Computed values

r²SCAN gives Ti-site La at the energy barrier top for 1/3[-12-10] shear on (10-10) in hexagonal Ti [P6_3/mmc] (remark: this method probably overstates the magnetism) a m_La at the fault-plane nearest site of 0.02 μB and a magnetic moment of the lanthanum atom at a site remote from the fault plane of 0.00 μB.